{"formula": "SrPb₅Te₆", "sg": "P3̄1m, #162", "xc": "hybrid DFT (HSE06)", "formation energy [eV/atom]": -0.7}
{"formula": "K2CdGeSe4", "sg": "I-42m", "xc": "PET-OMat-S (machine-learned potential)", "formation energy [eV/atom]": -0.8}
{"formula": "Ti₃Nb₃GeSi₂", "sg": "P6̄2m, #189", "xc": "DFT (PBEsol)", "formation energy [eV/atom]": -0.7}
{"formula": "Hf₂IrSi₂", "sg": "P4/mbm, #127", "xc": "DFT-LDA", "remark": "doubtful: it includes the strain energy of another functional's geometry", "formation energy [eV/atom]": -1.0}
{"formula": "InGa₄NAs₄", "sg": "Cm, #8", "xc": "hybrid DFT (HSE06)", "remark": "doubtful: it includes the strain energy of another functional's geometry", "formation energy [eV/atom]": -0.3}
{"formula": "Ti₂Si", "sg": "P6̄2m, #189", "xc": "DFT (r2SCAN)", "formation energy [eV/atom]": -0.7}
{"formula": "Fr₃CsCuBr₃", "sg": "Amm2, #38", "xc": "DFT (PBEsol)", "formation energy [eV/atom]": -1.2}
{"formula": "Cd₄AsSe₂I", "sg": "I4̄, #82", "xc": "DFT (PBEsol)", "formation energy [eV/atom]": -0.4}